Computed values

## 1,3-cyclohexadiene adsorbed on Mo(321), chd: 1,3-cyclohexadiene
rev-vdW-DF2 results
shortest adsorbate-to-substrate C–Mo bond distance: 2.32 angstrom
shortest adsorbate-to-substrate H–Mo bond distance: 2.12 angstrom
d_max(C-C) within the adsorbate: 1.55 angstrom